{"formula": "hafnon (hafnium(IV) silicate)", "case": "La incorporated on the Hf sublattice complexed with a H interstitial defect, charge +2, spin 1, about C1 symmetry, nucleus: Si with 4 O at 1.60 to 1.65 Å, 1.65 Å from the atom with the most spin", "xc": "PBEsol on HSE06 geometries", "remark": "the defect's images may have set the spin's place", "spin-up minus spin-down electron count in the atom's Voronoi cell [electrons]": -0.005}
{"formula": "gaseous Ta2(OiPr)8(OMe)2 in the saturated vapor over solid Ta2(OiPr)8(OMe)2", "case": "molecular crystal, space group P-1, 1 formula unit per primitive cell", "xc": "r2SCAN+rVV10//rev-vdW-DF2", "remark": "the same calculation in rev-vdW-DF2 missed its lab check on differences between like compounds; melting and decomposition are ignored; a very soft mode may overstate the entropy and pressure", "mole fraction at T(P_vap = 1 Torr)": 0.11}
{"formula": "an extra F atom in amorphous Ir45Ta55", "case": "mean over cells", "xc": "r2SCAN meta-GGA", "remark": "not checked against measurements; a site's energy may be too low, if the glass itself settled; a most stable site has a host atom moved to another place, and a lower one may have been missed; the search's rougher settings may have chosen the wrong site or path; a learned potential made the glass", "ZPE correction to the solution energy at the lowest-energy site, relative to gaseous F₂ [eV]": 0.03}
{"formula": "an S vacancy with added 2 H near the interface of amorphous SiO2 on monolayer MoS2", "case": "1.5 Å into the monolayer MoS2 from interface 1", "xc": "r2SCAN+rVV10", "remark": "one site in one model; not checked against measurements", "binding energy (positive if bound) relative to 2 separate atoms of interstitial H 0.4 Å into the monolayer MoS2 (Fermi level at the VBM of monolayer MoS2) [eV]": 1.03, "binding energy (positive if bound) relative to 2 separate atoms of interstitial H 0.4 Å into the monolayer MoS2 (Fermi level at mid-gap of monolayer MoS2) [eV]": 2.04}
{"formula": "W (wolfram)", "sg": "Im3̄m", "case": "Cl atom adsorption on the (110) surface, non-reconstructed (5 4 1̄) slab, steps ∥ [11̄1], 11.6 Å terraces, 8.2 Å of step per Cl atom", "xc": "RPBE on rescaled PBEsol geometries", "remark": "the same calculation in r2SCAN+rVV10 missed its lab check", "energy gain on moving from the preferred terrace site to the preferred step site (positive if more stable at the step) [eV]": 0.71, "shift in step-edge energy per unit length for terrace-to-step transfer of chlorine [meV/Å]": -86, "log10 enrichment factor of the preferred step site over the preferred terrace site from dilute-limit Boltzmann statistics at 25 °C": 12.1, "log10 enrichment factor of the preferred step site over the preferred terrace site from dilute-limit Boltzmann statistics at 200 °C": 7.6, "log10 enrichment factor of the preferred step site over the preferred terrace site from dilute-limit Boltzmann statistics at 400 °C": 5.3}
{"formula": "diffusion of Ga along the (101̄1)[12̄10] symmetric tilt GB in hcp Ru", "xc": "DFT (PBEsol)", "remark": "the same calculation in r2SCAN missed its lab check", "segregation energy from the Ru lattice interior, most stable bulk site as reference (negative = stable segregation) [eV]": -0.60}
{"formula": "bare Cu(111)", "case": "one impact of a neutral 75 eV Ar atom, incident along the normal, aimed at a point 0.1 Å from the middle of the widest gap between the top atoms, on a line that passes 1.36 Å from Cu at the top and 1.47 Å from Cu at the top, slab at 0 K", "xc": "r2SCAN molecular dynamics", "remark": "one trajectory, not a mean", "outgoing kinetic energy of the scattered argon projectile [eV]": 3.82, "ratio of outgoing to incoming kinetic energy for scattered argon [%]": 5.1, "outgoing angle of the reflected argon atom with respect to the surface normal [°]": 13, "lab-frame scattering angle of reflected Ar w.r.t. its incident direction [°]": 167}
{"formula": "polar orthorhombic (Pca21) Hf₀.₅Zr₀.₅O₂ with Zn on 6.25% of the cation sites and W on 6.25% of the cation sites", "case": "zero external stress, single Hf₁₄Zr₁₄Zn₂W₂O₆₄ SQS cell, lowest-lying free (unconstrained) switching path found, 32-f.u. cell", "xc": "HSE06 on r2SCAN+rVV10 geometries", "remark": "not checked against measurements", "ferroelectric switching barrier [meV per formula unit]": 25.5}
{"formula": "layered hexagonal (held flat) GaN with Mg on 8.33% of the cation sites and Ti on 8.33% of the cation sites", "case": "clamped to the wurtzite phase's (0001) plane at -2% biaxial strain, one quasi-random Ga40Mg4Ti4N48 cell", "xc": "HSE06 on r2SCAN+rVV10 geometries", "remark": "not checked against measurements", "energy difference from the wurtzite film, E − E_film(wurtzite) [meV per formula unit]": 571.7}
{"formula": "Dy₂O₃ (dysprosium sesquioxide)", "sg": "Ia3̄", "case": "Ag incorporated on the Dy sublattice, at the 8a Wyckoff position, CN = 6 (O), d_avg = 2.28 Å, Δμ_i = 0 for all exchanged species, referenced to the pure elements", "xc": "rev-vdW-DF2 with HSE06 band edges", "remark": "the guest's 4f shell is frozen; not checked against measurements", "formation energy with the Fermi level at midgap [eV]": 9.09, "q minimizing the formation energy E_f(q) at E_F = E_g/2 above the VBM [e]": -2}
{"formula": "P42/nmc tetragonal ZrO₂:(Gd,F), Gd on 12.5% of cation sites, F on 6.25% of anion sites", "case": "zero external stress, random alloy modelled by one Zr₂₈Gd₄O₆₀F₄ SQS", "xc": "r2SCAN meta-GGA", "remark": "the same calculation in r2SCAN+rVV10 missed its lab check", "E − E_Pca2_1 [meV per formula unit]": 13.2}
{"formula": "elemental silicon-I", "case": "Al at a substitutional site complexed with Ga at a substitutional site, total magnetic moment 0 μB for q = 0 and 1 μB for q = -1", "xc": "HISS", "remark": "this method missed its lab check", "(0/-) thermodynamic transition level above the valence band edge [eV]": 0.64, "(0/-) thermodynamic transition level below the conduction band edge [eV]": 0.78}
{"formula": "adsorbate-free AlN(101̄0)", "case": "ordered monolayer of the carboxylic acid C12H24O2 (R-COOH → RCOO* + H*, R = undecyl, H* on a surface anion), 1-molecule cell, 3.24 molecules/nm²", "xc": "rev-vdW-DF2", "remark": "this kind of calculation missed its lab check; such changes were mostly too negative", "vacuum level shift ΔE_vac on coating, excluding band bending [eV]": -1.48}
{"formula": "Si(OH)₃-OH + OH⁻ in water (Si-O bond cleavage)", "case": "associative pathway, 6 additional explicit waters, etchant concentration 1 mol/L", "xc": "ωB97M-V/C-PCM//B3LYP-D4", "remark": "this method missed its lab check", "Gibbs energy change ΔG for forming the prereaction complex from the separated reactants at 25 °C [kJ/mol]": -18.3, "G_rel of the Si–O bond-forming, H-transfer transition state TS1 (25 °C, zero at separated reactants) [kJ/mol]": 34.0, "Gibbs free energy of the intermediate (adduct) relative to the separated reactants at 25 °C [kJ/mol]": 6.1, "Gibbs free energy of TS2 (Si–O bond cleavage with H transfer) relative to the separated reactants at 25 °C [kJ/mol]": 35.6, "Gibbs energy ΔG of the post-reactive complex relative to the reactants at infinite separation (25 °C) [kJ/mol]": -18.6}
{"formula": "Q³ α-cristobalite SiO₂(101) surface (4.9 SiOH nm⁻²)", "case": "band of the Si-O stretch of OH bonded to Si (mixed with the motion of the slab's own bonds; the higher in wavenumber of 2 such; one mode per cell) at the reacting site before the step O-HfCl3* + H2O2 → O-HfCl2(OOH)* + HCl (earlier: HfCl4 binds at O-H and loses Cl as HCl), 1.6 nm² surface cell", "xc": "rev-vdW-DF2", "remark": "not checked against measurements", "infrared band strength per cell for out-of-plane polarisation [km/mol]": 1.5}
{"formula": "hfac adsorbed on Al/Cu-terminated η2-CuAl(001) (axes b < c < a)", "case": "hfac: hexafluoroacetylacetonate", "xc": "rev-vdW-DF2", "remark": "this method missed its lab check; some starts fell apart, so it may be short-lived", "reaction energy of formation from gaseous H₂O, CH₄, HF and H₂ [eV]": 6.69}